Computed values

Calculations on butanethiol adsorbed on clean Pt(111) (1.07 nm² cell, gas at 10 Pa) with transition-state theory on r²SCAN+rVV10 (remark: its electronic state is in doubt) yield a log10 of the equilibrium fractional coverage by the intact molecule at 250 °C, ignoring reactions of 0.0.